Within HSE06, the point defect Au(Sn) (site 2 of 4) in Pb₂Sn₄Se₅Te [P3m1] (sublattice concentration 1/12) is found to have a calculated max. energy gap near EF of 0.467 eV and a calculated energy gap between occupied and unoccupied states of 0.000 eV.
Sr₃Sc₂O₅Te [P4/mmm] was studied in HSE06, where its calculated max. energy gap near EF equals 3.144 eV and its calculated energy gap between occupied and unoccupied states equals 3.144 eV.